1. orthorhombic HfO2 (Pca21), F-for-O substitution neighboring a Sc-for-Hf substitution, charge +1, spin 1/2, on the O site with 3 Hf at a mean 2.10 Å, about C1 symmetry, nucleus: F with 1 Sc at 2.15 Å, 2 Hf at 2.24 to 2.26 Å and 1 O at 2.47 Å, part of the defect, 2.96 Å from the atom with the most spin: DD-PBE0 on HSE06 geometries (remark: a lower, rearranged state exists; the electron may be partly the host's own) isotropic ¹⁹F hyperfine coupling constant -2.37 MHz, ¹⁹F dipolar hyperfine coupling T (A∥ = A_iso + 2T) 1.85 MHz, Voronoi atomic spin population ρ -0.001 electrons